DFT results

Within HSE06 hybrid DFT, mercury on the strontium site in monoclinic Cl2 Hg2 O2 Sr1 (P2$_1$/c) is found to have a transition level above valence band (+2/+1) of 0.08 eV, a transition level below conduction band (+2/+1) of 3.00 eV, a transition level above valence band (+1/0) of 0.34 eV and a transition level below conduction band (+1/0) of 2.75 eV.

Within HSE06 hybrid DFT, tellurium on the cadmium site in monoclinic Cd3 Se1 Te2 (Cc) (site 4a at 0.0 0.24 0.52) (remark: further charges may be stable) is found to have a transition level above valence band (+2/+1) of 0.20 eV, a transition level below conduction band (+2/+1) of 1.27 eV, a transition level above valence band (+1/0) of 0.62 eV, a transition level below conduction band (+1/0) of 0.85 eV, a transition level above valence band (0/-2) of 1.47 eV and a transition level below conduction band (0/-2) of 0.00 eV.

Within r²SCAN with HSE06 band edges, interstitial Mo in Bi2Mo3O12 (P21/c) (remark: further charges may be stable) is found to have a transition level above valence band (+6/+5) of 1.46 eV, a transition level below conduction band (+6/+5) of 2.22 eV, a transition level above valence band (+5/+3) of 2.30 eV, a transition level below conduction band (+5/+3) of 1.39 eV, a transition level above valence band (+3/+2) of 2.58 eV and a transition level below conduction band (+3/+2) of 1.10 eV.

Sr on La's site next to a vacancy of La in hexagonal La2O3 (P-3m1) was studied in r2SCAN meta-GGA (remark: Sr_La–v_La(+1) can rearrange into a lower defect; the host may rearrange around Sr_La–v_La(+1); a lower state of Sr_La–v_La(+1) may be missing; the host may rearrange around Sr_La–v_La(0)), where its transition level above valence band (+1/0) equals 0.33 eV.

The silicon self-interstitial in tetragonal silicon diselenide (I$\bar{4}$2d) was studied in HSE06 hybrid DFT, where its transition level above valence band (+2/0) equals 1.48 eV, its transition level below conduction band (+2/0) equals 1.80 eV, its transition level above valence band (0/-1) equals 1.92 eV, its transition level below conduction band (0/-1) equals 1.36 eV, its transition level above valence band (-1/-2) equals 2.42 eV and its transition level below conduction band (-1/-2) equals 0.85 eV.

A magnesium atom occupying a bismuth lattice site in monoclinic pentabismuth heptaoxide nitrate (P2$_1$/c) (site 4e at 0.3 0.56 0.41) was studied in r²SCAN with HSE06 band edges (remark: further charges may be stable), where its transition level above valence band (0/-1) equals 0.90 eV and its transition level below conduction band (0/-1) equals 3.01 eV.

Within HSE06 hybrid DFT, interstitial F in BaAgSeF (P4/nmm) is found to have a transition level above valence band (0/-1) of 1.01 eV and a transition level below conduction band (0/-1) of 1.26 eV.

Within r²SCAN with HSE06 band edges, a tungsten vacancy in orthorhombic Bi2 O9 W2 (Pbcn) is found to have a transition level above valence band (-1/-2) of 1.55 eV, a transition level below conduction band (-1/-2) of 2.01 eV, a transition level above valence band (-2/-3) of 2.10 eV and a transition level below conduction band (-2/-3) of 1.47 eV.

Sn vacancy in BeSnP2 (I-42d) was studied in HSE06 hybrid DFT (remark: further charges may be stable), where its transition level above valence band (+2/+1) equals 0.11 eV, its transition level below conduction band (+2/+1) equals 1.53 eV, its transition level above valence band (+1/0) equals 0.37 eV and its transition level below conduction band (+1/0) equals 1.27 eV.

An arsenic vacancy in monoclinic As3 Ge1 In1 Zn1 (Cm) (site 2a at 0.51 0 0.23) was studied in HSE06 hybrid DFT (remark: further charges may be stable), where its transition level above valence band (+1/0) equals 0.30 eV and its transition level below conduction band (+1/0) equals 0.00 eV.

Within HSE06 hybrid DFT, the zirconium self-interstitial in triclinic Hf7 O16 Zr1 (P$\bar{1}$) (remark: further charges may be stable) is found to have a transition level above valence band (+1/0) of 4.57 eV and a transition level below conduction band (+1/0) of 1.02 eV.

As on N's site next to a vacancy of N in wurtzite GaN (P63mc) was studied in r2SCAN meta-GGA, where its transition level above valence band (+3/+1) equals -0.09 eV, its transition level above valence band (+1/0) equals 2.01 eV and its transition level above valence band (0/-1) equals 2.23 eV.